crystal & symmetry & system & theory & shear modulus [GPa] & Young's modulus [GPa] \\
\hline
hexagonal BaCoO$_{3}$ & - & - & r²SCAN+rVV10 & 39 & 104 \\
CuC$_{2}$O$_{2}$N$_{4}$H & P2$_{1}$2$_{1}$2$_{1}$, orthorhombic & - & r²SCAN+rVV10 & 10 & 26 \\
MAX-phase Ti$_{2}$GaN & - & - & r²SCAN+rVV10 & 124 & 300 \\
Mg3SeS2 & P-3m1 & - & r²SCAN & 53 & 129 \\
CeCrSbO$_{6}$ & P$\bar{3}$1c, trigonal & - & r²SCAN+U & 70 & 185 \\
MgH$_{2}$Se$_{2}$O$_{8}$ & P2$_{1}$/c, monoclinic & - & r²SCAN+rVV10 & 25 & 61 \\
Ag$_{2}$BiCuSe$_{4}$ & I$\bar{4}$2m, tetragonal & - & r²SCAN+rVV10 & 8 & 22 \\
Ca$_{2}$Hg$_{7}$ & P$\bar{3}$m1, trigonal & - & r²SCAN & 6 & 17 \\
ZnSiSb$_{2}$ & I$\bar{4}$2d, tetragonal & - & r²SCAN+rVV10 & 35 & 88 \\
Mg$_{3}$MnO$_{4}$ & C2/m, monoclinic & - & r²SCAN+U & 112 & 274 \\
VMnP2 & Pmc21 & no spin & r²SCAN & 141 & 340 \\
Y$_{2}$OS$_{2}$ & P2$_{1}$/c, monoclinic & - & r²SCAN & 47 & 120 \\